Simulation summary

Formula & Symmetry & System & Theory & Remark & Result & expt. \\
\hline
SrAgO2 & #12 & under uniaxial strain of +2.4% in the [001] direction & DFT (r2SCAN) & - & distance from Ag to its farthest first-shell neighbor 2.094 Å; average lateral strain -0.650 % & - \\
La3AuS6 & #2 & -1.2% equibiaxial strain in (001) & DFT (r2SCAN) & - & lowest zone-center optical phonon frequency (negative if imaginary) 34.86 1/cm & - \\
Hg2Zn3S2Te3 & #160 & - & hybrid DFT (HSE06) & doubtful: the gap is so narrow that the bands may be inverted & me* 0.07 m0 & - \\
Sn3S5Se & P31m & -1.5% biaxial strain in the (0001) plane & r²SCAN+D3(BJ) & - & E_strained − E_unstrained 5.373 meV atom⁻¹; mean in-plane stress σ∥ (positive = tensile) -2.495 GPa & - \\
ZnInGaS4 & #82 & - & DFT (r2SCAN) & - & theoretical density 3.992 g/cm³; average nearest-neighbor distance ⟨dNN⟩ 2.324 Å; a 5.398 Å; lattice parameter c 10.80 Å; mean distance between the sulfur site and the 3 closest atoms 2.370 Å & a = 5.3, c = 10.5 Å (defect chalcopyrite) \\
CrAuSe4 & #10 & - & mBEEF & - & maximum site-projected spin moment 3.130 μB & - \\
BaAuIn2Ge & I4mm & - & hybrid DFT (HSE06) & - & N(E) within ~0.2 eV of EF 0.259 states/eV per atom & - \\
CdI2-type SiS2 & P-3m1 & +0.75% uniaxial strain along [11-20] & HSE06+D3(BJ) & - & theoretical band gap 2.16 eV & - \\
NaAlS2 & #15 & - & MS2 & - & direction-averaged hole mass mh (harmonic mean) 1.898 m0 & - \\
Pb2Sn3HgS6 & #8 & - & rVV10 & doubtful & direction-averaged hole mass mh (harmonic mean) 0.603 m0 & - \\
K2HgSnSe4 & I-42m & +3% biaxial strain in the (001) plane, other dimensions held & r²SCAN+rVV10 & - & E_strained − E_unstrained 8.135 meV atom⁻¹; mean in-plane stress σ∥ (positive = tensile) 1.475 GPa & - \\
MoRu3Si2 & #123 & - & rSCAN & - & cell volume per atom 13.1 Å³ per atom & - \\
HfTi3C4 & #221 & - & DFT (r2SCAN) & - & theoretical band gap 0.00 eV & - \\
BaCu2AsP & I4mm & on the lattice of BaRh2AsP & HISS & - & theoretical band gap 0.00 eV & - \\
SrPtAl & P-62m & - & vdW-DF3-opt1 & - & heat of formation -0.82 eV per atom & - \\
Ti2TaGeSi5 & #5 & - & hybrid DFT (HSE06) & - & cell volume per atom 14.3 Å³ per atom & - \\
Ta4CN & #12 & - & SevenNet-0 (machine-learned potential) & - & cell volume per atom 13.9 Å³ per atom & - \\
Cd2SeTe & #115 & under uniaxial strain of -0.75% in the [001] direction & DFT (r2SCAN) & - & cell volume per atom 31.9 Å³ per atom & - \\
VMo & #129 & - & hybrid DFT (HSE06) & - & theoretical band gap 0.00 eV & - \\
TiAuZnSn & #47 & - & DFT (PBEsol) & - & lowest zone-center optical phonon frequency (negative if imaginary) 48.22 1/cm & - \\
Sr6GeO8 & #225 & - & hybrid DFT (HSE06) & - & theoretical band gap 3.16 eV & - \\
AgMnInTe3 & #1 & -3% equibiaxial strain in (100) & WC & - & maximum site-projected spin moment 4.149 μB & - \\
NaLiSO4 & #82 & - & DFT (LDA) & - & me* 0.59 m0 & - \\
K2Bi2O5 & #1 & - & DFT (r2SCAN) & - & me* 1.75 m0 & - \\